TiGaAl (001) in I4_1/amd, #141, 6.0 Å film / SG4 / work function: 4.25 eV